r2SCAN+rVV10 run on bare (0001)-oriented β-Si₃N₄ surface, surface Si atom (bonded to 3 N, and to O of the adsorbate; 0.2 Å below the adsorbate-free surface's top heavy atom; one of 2 alike) beside reacted acetylacetone (enol) (split into C5H7O2 (on N and Si) and H (on N)), coverage = 0.67/nm2 (remark: the surface is metastable, as it has a lower form; other products may be lower) finished: shortest bond length Si-N = 1.69 Å, longest bond length Si-N = 1.80 Å, bond length Si-O (to the adsorbate) = 1.62 Å